Crystal	Case	Theory	Remark	Result
surface reaction AlH$_{3}$Cl(ads) + NiCl(ads) → AlH$_{2}$Cl(ads) + NiHCl(ads) on Al-terminated Ni$_{2}$Al$_{3}$(10-11)	-	rev-vdW-DF2	this method puts whole depositions too far uphill	reaction energy with each species adsorbed separately -0.05 eV
hydroxylated (001) surface of anatase TiO$_{2}$, bearing 4.7 terminal OH groups per square nanometre	reaction O-H* + O-Ti(NEt2)3* → (O)2Ti(NEt2)2* + HNEt2 (later ligand exchange; following O-H* + Ti(NEt2)4 → O-Ti(NEt2)3* + HNEt2; the grafted Ti is bonded to one O of the surface), 1.28 nm² surface cell	HSE06-D3(BJ)//r²SCAN+rVV10	not checked against measurements	energy of reaction to the separated products, best of the sites examined -0.20 eV
reaction SiN(CH3)2* + H* → HN(CH3)2* + Si* on Ni/Si-terminated NiSi(010) (axes b < a < c)	-	r²SCAN+rVV10//rev-vdW-DF2	not checked against measurements	reaction energy with each species adsorbed separately 0.34 eV
WOCl$_{4}$* → WCl$_{4}$* + O* on Si-terminated tetragonal WSi$_{2}$(112) with 14.5 preadsorbed Si atoms/nm²	surface cell area 1.24 nm²	rev-vdW-DF2	this method puts whole depositions too far uphill; the surface itself rearranges; the layer rearranges into a lower form than its reference; an adsorbed state may be short-lived; the search may have missed a lower arrangement of the layer	reaction energy with each species adsorbed separately -1.10 eV
reaction Mo(NH3)Cp2* → Mo(NH2)Cp2* + H* on Mo/N-terminated β-Mo2N(001)	-	r²SCAN+rVV10//rev-vdW-DF2	this method puts whole depositions too far uphill; an adsorbate's ring lies on the surface, and has nearly left its metal	reaction energy with each species adsorbed separately -0.65 eV
InGaZnO$_{4}$ in the amorphous state	reaction Ga-O + H2O → Ga-OH + H-O of one molecule with one Ga-O bond, at one typical 1.84 Å bond of the attacked GaO4 unit, leaving O shared by 2 Ga and 1 Zn, its other bonds at 118° and 122° to this one	PBE0-D3(BJ) on r²SCAN+rVV10 geometries	the same calculation in r2SCAN+rVV10 missed its lab check on reaction energies; a learned potential made the glass; other bonds change too; the search is unsure in glasses with a metal; the attacked bond doesn't fully break; includes a lasting rearrangement of the glass	product-state energy with the free molecule plus empty glass as the zero of energy (negative = more stable) 0.85 eV
the reaction cyclo[C(CH3)CH(SiI2)CHCHCH]* → cyclo[C(CH3)CH(SiI)CHCHCH]* + I* on Sc/Si-terminated ScSi(010) (axes c < a < b)	-	r²SCAN+rVV10//rev-vdW-DF2	not checked against measurements; an adsorbate has partly split	reaction energy with each species adsorbed separately -0.15 eV
La$_{2}$Hf$_{2}$O$_{7}$ in the amorphous state	reaction La-O + HCl → La-Cl + H-O of one molecule with one La-O bond, for cleavage of one typical La–O bond of length 2.55 Å, La center bound to 8 O, departing O bound to 2 Hf and 2 La, angles at O of 95°, 99° and 129° to the bond	rev-vdW-DF2 on r²SCAN+rVV10 geometries	the same calculation in r2SCAN+rVV10 missed its lab check on reaction energies; a learned potential made the glass; other bonds change too; the search is unsure in glasses with a metal; the molecule falls apart with no barrier; the attacked bond doesn't fully break	product-state energy with the free molecule plus empty glass as the zero of energy (negative = more stable) -0.72 eV
elementary step CH$_{3}$CH$_{2}$OH* → CH$_{3}$CHOH* + H* on the Ru(0001) surface precovered by 3.1 Me-amd nm⁻²	1.59 nm² cell, Me-amd: N,N'-dimethylacetamidinate	optB88-vdW//rev-vdW-DF2	not checked against measurements	reaction energy with each species adsorbed separately 0.44 eV
otherwise bare Si(001)-(2×1) strained −1.5% in plane	reaction SiH3* → SiH2* + H* (decomposition of an adsorbed fragment; the group's H moves to a surface Si atom that is three or more bonds from its site, and its Si atom bonds to a surface Si atom that is two bonds from its site) at the two atoms of one dimer (Si-SiH3 and Si-H), 2.29 nm² surface cell	HSE06-D3(BJ)//r²SCAN+rVV10	not checked against measurements; a bare dimer is flat rather than buckled in some state	reaction energy ΔE -0.57 eV; reaction energy to the product at the most stable site found -0.88 eV
Al(C2H5)2(Cp)* ⟶ Al(C$_{2}$H$_{5}$)$_{2}$* + (Cp)* on Al/Ru-terminated RuAl (110)	-	r²SCAN+rVV10//rev-vdW-DF2	this method puts whole depositions too far uphill; an adsorbate's ring lies on the surface, and has nearly left its metal; the slab's lower magnetic state isn't used	reaction energy with each species adsorbed separately -0.32 eV
a-SiOCN containing 11 at.% H (Si$_{40}$O$_{40}$N$_{18}$C$_{10}$H$_{14}$ cell)	reaction Si-C + HCl → Si-Cl + H-C of one molecule with one Si-C bond, at one 1.98 Å Si–C linkage selected for a low-energy saddle point, target Si bonded to 3 O and 1 C, leaving C to 2 H and 2 Si, with Si–C–X angles of 101°, 102° and 140°	r²SCAN on r²SCAN+rVV10 geometries	the same calculation in r2SCAN+rVV10 missed its lab check on reaction energies; the glass is a bond-switching model; includes a lasting rearrangement of the glass	product-state energy with the free molecule plus empty glass as the zero of energy (negative = more stable) -2.49 eV